Q: What does r2SCAN meta-GGA give for the (100) surface of UBN (space group Cmcm) (5.3 Å film)?
A: The mean nearest-neighbour (NN) spacing is 1.758 Å, the slab thickness d between the centres of the outermost atoms is 3.462 Å and the closest atom–atom distance is 1.504 Å.